Calculated properties

Formula & Case & Method & Remark & C 1s XPS binding energy referred to the vacuum level of the surface before adsorption and calibrated to a single measured peak [eV] \\
\hline
non-crystalline SiO2 carrying 4.1 Si-CH3 terminations per nm² of surface & C atom (in a molecule with no bond to the surface; bonded to 3 H and C) of intact adsorbed Si(nPr)(OMe)3, 0.69 nm⁻² coverage & r2SCAN ΔSCF on r2SCAN+rVV10 geometries & its lab check passed, but had no case like this; one small patch, and a learned potential made the glass & 289.45 \\